At the PBEsol level, HfPt4 (I4/m) (remark: without LO-TO splitting) shows a highest phonon wavenumber at q = 0 (without LO–TO splitting) of 150 cm^-1.
At the PBEsol level, Li2GaAlSe2S2 (C2) (remark: without LO-TO splitting) shows a highest phonon wavenumber at q = 0 (without LO–TO splitting) of 438 cm^-1.
At the r2SCAN level, rhombohedral PbZnF6 (R-3) (+2% uniaxial strain parallel to [1-100]) (remark: without LO-TO splitting) shows a highest phonon wavenumber at q = 0 (without LO–TO splitting) of 546 cm^-1.
According to HSE06, rhombohedral Pb3Mg2S3Se2 (R-3m) (remark: without LO-TO splitting) has a highest phonon wavenumber at q = 0 (without LO–TO splitting) of 304 cm^-1.